First-principles data

[PBEsol ΔSCF on r²SCAN+rVV10 geometries] hydroxylated monoclinic HfO2 (-111) facet with 2.3 terminal OH and 2.3 μ-OH groups per nm², V atom (in C6H14O3V; bonded to 3 O, and to 2 O of the surface) of the adsorbed product of the step O-H* + VO(OiPr)3 → O-VO(OiPr)2* + iPrOH, coverage 0.76 per nm² (remark: not checked against measurements; the product may have lower forms; less sure, as electrons probably drifted into a level that the hole pulls down; less sure for a transition metal in a compound): core-level V 2p3/2 binding-energy shift (relative to V bonded to 4 O in gaseous VO(OiPr)3) = -0.38 eV